Simulation summary

Sn3AlLa4 (space group No. 25), Ge-for-Al substitution, on 1 of 4 sublattice sites by HSE06 hybrid DFT -> density of states within about 0.4 eV of the Fermi energy 0.642 states/eV per atom
Al2In3N3As2 (space group No. 8), neutral Al monovacancy (3-fold site), 30-atom host supercell, chemical potentials taken from the elemental phases by PET-MAD-S 1.6 (machine-learned potential) -> formation energy E_f 4.6 eV
RhLa2CaS5O (space group No. 1) by r2SCAN meta-GGA -> ρ_calc 4.705 g cm⁻³, mean distance to the closest neighbouring atom 2.319 angstrom, unit-cell parameter a 5.758 angstrom, unit-cell parameter b 6.635 angstrom, c lattice constant 6.647 angstrom, average distance between each O atom and its closest neighbour 2.127 angstrom
Ga2Al2NP3 (space group R3m), neutral P vacancy (next to 1 Al and 3 Ga), 32-atom cell by HSE06 hybrid DFT (remark: doubtful) -> M_tot per cell 0.500 μ_B, largest local magnetic moment (spin contribution) 0.067 μ_B
In7Te (space group Fm-3m), neutral In interstitial, 32-atom cell by r2SCAN meta-GGA -> maximum change in position of a host atom 0.886 angstrom
AlIn3N3As (space group No. 6), neutral In antisite on the Al site, 32-atom host supercell, chemical potentials taken from the elemental phases by HSE06 hybrid DFT (remark: doubtful: it includes the strain energy of another functional's geometry) -> formation energy E_f 2.3 eV
Cu4Ag2O7F (space group No. 1), middle one of the dopant pairs by r2SCAN meta-GGA -> density of states within about 0.4 eV of the Fermi energy 0.422 states/eV per atom, pair interaction energy (negative = attractive) -0.107 eV
Ba2CaLa3Ge3Sn3 (space group C2) by HSE03 -> density of states within about 0.4 eV of the Fermi energy 0.616 states/eV per atom
LaAl2C2 (space group P-3m1), (10-11) surface, 5.5 Å film by DFT (PBEsol) -> WF 2.3 eV
LiNaRbAsCl6 (space group No. 146) by r2SCAN meta-GGA (remark: doubtful) -> CBM effective mass 1.49 m₀
Al6Ca4O13 (space group No. 217), Sn-for-Al substitution, on 1 of 12 sublattice sites by r2SCAN meta-GGA -> calculated widest gap in the density of states around E_F 3.247 eV, calculated highest occupied to lowest unoccupied eigenvalue gap 0.159 eV
SnPd2(10-10) (space group No. 189), 12.8 Å thick by HSE06 hybrid DFT (remark: doubtful: it includes the strain energy of another functional's geometry) -> surface formation energy 1.3 J/m2
LaLuO3 (space group R-3) by r²SCAN+D3(BJ) (remark: doubtful: it includes the strain energy of another functional's geometry) -> E_f -3.8 eV per atom
Sn4Ge5Si7 (space group Cm), P substituting for Si (site 1 of 7), 1 in 14 by r2SCAN meta-GGA -> density of states within about 0.4 eV of the Fermi energy 0.163 states/eV per atom
Mo2V4SrBaO16 (space group No. 12) by DFT (PBEsol) -> volume per atom 15 Å³ per atom
ZrMo3S6Te2 (space group P3m1), neutral Mo-on-Te antisite (site 1 of 2), 36-atom cell, from the pure elements by DFT-LDA (remark: doubtful: it includes the strain energy of another functional's geometry) -> formation energy E_f 4.0 eV